Simulation summary

* MgCdSe2 (space group P-4m2, no. 115), selenium self-interstitial (Se_{i}): r2SCAN+rVV10 with HSE06 band edges emission linewidth at room temperature for electron capture by the +1 charge state 0.32 eV
* GaVO4 (space group Cmcm), N on O's site, site 8g at 0.23 0.98 0.25: r2SCAN with HSE06 band edges (remark: further charges may be stable) emission linewidth at room temperature for electron capture by the 0 charge state 0.61 eV
* yttrium fluoroselenide (space group P2_1/m, no. 11), substitutional europium impurity at the yttrium site (EuY), site multiplicity 2, Wyckoff letter e, coordinates 0.54 0.25 0.37: r2SCAN with HSE06 band edges emission linewidth at room temperature for electron capture by the 0 charge state 0.33 eV
* AgCuAl2Te4 (space group I-42m, no. 121), aluminum-on-copper antisite (AlCu): r2SCAN+rVV10 with HSE06 band edges emission linewidth at room temperature for electron capture by the +1 charge state 0.29 eV
* Al3O3N (space group R-3m), Mg on Al's site, site 3a at 0 0 0: r2SCAN with HSE06 band edges (remark: further charges may be stable) emission linewidth at room temperature for electron capture by the 0 charge state 0.79 eV
* hexagonal lanthanum oxide (space group P-3m1, no. 164), substitutional cobalt impurity at the lanthanum site (CoLa): HSE06 emission linewidth at room temperature for electron capture by the 0 charge state 0.74 eV
* Na6MgS4 (space group P6_3mc, no. 186), substitutional phosphorus impurity at the sulfur site (PS), 2b site (1/3, 2/3, 0.06): r2SCAN with HSE06 band edges 300 K emission peak width (FWHM) for capture of a VBM hole by the -1 charge state 0.45 eV
* cubic BaF2 (space group Fm-3m), interstitial Ba: r2SCAN with HSE06 band edges (remark: further charges may be stable) 300 K emission peak width (FWHM) for capture of a VBM hole by the +1 charge state 0.46 eV
* calcium gallate (space group Pna2_1, no. 33), substitutional nitrogen impurity at the oxygen site (NO), on the 4a site, fractional coordinates 0.09, 0.13, 0.52: r2SCAN with HSE06 band edges 300 K emission peak width (FWHM) for capture of a VBM hole by the -1 charge state 0.67 eV
* silicon pyrophosphate (space group P6_3/m, no. 176), substitutional vanadium impurity at the silicon site: r2SCAN with HSE06 band edges emission linewidth at room temperature for electron capture by the 0 charge state 0.81 eV
* 2H-tungsten diselenide, substitutional tin impurity at the selenium site (SnSe): HSE06 emission linewidth at room temperature for electron capture by the 0 charge state 0.20 eV
* B3 aluminum phosphide, phosphorus-on-aluminum antisite (PAl): r2SCAN with HSE06 band edges 300 K emission peak width (FWHM) for capture of a VBM hole by the +1 charge state 0.32 eV
* Y6TeO12 (space group R-3, no. 148), substitutional nitrogen impurity at the oxygen site (NO), 18f (0.04, 0.18, 0.89): r2SCAN with HSE06 band edges emission linewidth at room temperature for electron capture by the 0 charge state 0.63 eV
* dehydroxylated pyrophyllite (Al2Si4O11), missing oxygen atom (VO), on the 1a site, fractional coordinates 0, 0, 0: r2SCAN+rVV10 with HSE06 band edges emission linewidth at room temperature for electron capture by the +1 charge state 0.81 eV
* α-platinum dioxide (space group P6_3mc, no. 186), substitutional chlorine impurity at the oxygen site (ClO), 2b site (1/3, 2/3, 0.39): r2SCAN+rVV10 with HSE06 band edges (remark: further charges may be stable) 300 K emission peak width (FWHM) for capture of a VBM hole by the 0 charge state 0.42 eV
* Na2BeSiO4 (space group P2_1/c, no. 14), substitutional promethium impurity at the sodium site (PmNa), site multiplicity 4, Wyckoff letter e, coordinates 0.0 0.21 0.11: r2SCAN with HSE06 band edges (remark: further charges may be stable) 300 K emission peak width (FWHM) for capture of a VBM hole by the +1 charge state 0.72 eV